At the r²SCAN + T-matrix and Boltzmann transport level, P on Be's site in wurtzite BeO in P63mc (charge +3, no free-carrier scattering, averaged over directions) (remark: this method missed its lab check on dopants that give free carriers; the defect's scattering is probably a little low) shows a lattice thermal conductivity at 300 K (1e17 defects/cm³) of 353 W/(m K), a lattice thermal conductivity at 300 K (1e18 defects/cm³) of 346 W/(m K), a lattice thermal conductivity at 300 K (1e19 defects/cm³) of 291 W/(m K), a lattice thermal conductivity at 300 K (1e20 defects/cm³) of 143 W/(m K) and a lattice thermal conductivity at 300 K (1e21 defects/cm³) of 52.4 W/(m K).

At the PBEsol (partly with r²SCAN force constants) + T-matrix and Boltzmann transport level, substitutional nitrogen on the oxygen site in α-aluminum oxide in R-3c (charge +5, N relaxed off the site, like an interstitial beside a vacancy, no free-carrier scattering, 1e20 defects/cm³) (remark: the same calculation in r2SCAN missed its lab check on dopants that give free carriers; the defect's scattering is probably a little low) shows a lattice thermal conductivity at 300 K (perpendicular to c) of 23.5 W/(m K) and a lattice thermal conductivity at 300 K (along c) of 23.4 W/(m K).

At the HSE06 (partly with r²SCAN force constants) + T-matrix and Boltzmann transport level, substitutional germanium on the antimony site in zincblende gallium antimonide (charge -1, no free-carrier scattering) (remark: the same calculation in r2SCAN missed its lab check on dopants that give free carriers; the defect's scattering is probably a little low) shows a lattice thermal conductivity at 300 K (1e17 defects/cm³) of 40.8 W/(m K), a lattice thermal conductivity at 300 K (1e18 defects/cm³) of 40.7 W/(m K), a lattice thermal conductivity at 300 K (1e19 defects/cm³) of 40.1 W/(m K), a lattice thermal conductivity at 300 K (1e20 defects/cm³) of 35.3 W/(m K) and a lattice thermal conductivity at 300 K (1e21 defects/cm³) of 20.0 W/(m K).

At the HSE06 (partly with r²SCAN force constants) + T-matrix and Boltzmann transport level, substitutional hafnium on the carbon site in 4H-silicon carbide in P6₃mc (4H polytype, hexagonal (h) C site, charge +2, Hf relaxed off the site, like an interstitial beside a vacancy, no free-carrier scattering, averaged over directions) (remark: the same calculation in r2SCAN missed its lab check on dopants that give free carriers; the defect's scattering is probably a little low; from a small supercell, whose images affect the defect strongly) shows a lattice thermal conductivity at 300 K (1e17 defects/cm³) of 462 W/(m K), a lattice thermal conductivity at 300 K (1e18 defects/cm³) of 406 W/(m K), a lattice thermal conductivity at 300 K (1e19 defects/cm³) of 256 W/(m K) and a lattice thermal conductivity at 300 K (1e20 defects/cm³) of 97.3 W/(m K).